First-principles data

According to LDA, PbZnS$_2$ (Pmn2$_1$, orthorhombic) has a shear modulus (Hill average) of 13.76 GPa, a Young's modulus (Hill average) of 35.52 GPa and a Poisson's ratio (Hill average) of 0.290.